Computed values

Q: What does r2SCAN-L give for Zr6PdBi2 (P-62m, no. 189)?
A: The calculated energy band gap is 0.00 eV.

Q: What does PBEsol+U give for BaAl2V2O8 (P-3, no. 147) (at the lattice parameters of BaAl2Zr2O8)?
A: The largest atomic spin magnetic moment is 1.125 μ_B.

Task: estimate the DFT-r2SCAN result for TiNi3 (P21/m).
Answer: electronic density of states near the Fermi level (within about 0.4 eV) 0.846 states/eV per atom

Task: estimate the r2SCAN-L result for MnCr2GeS6 (R3, no. 146) (R3 site ordering, fraction of unlike pairs = 38%).
Answer: magnetization M 1.03 μB/atom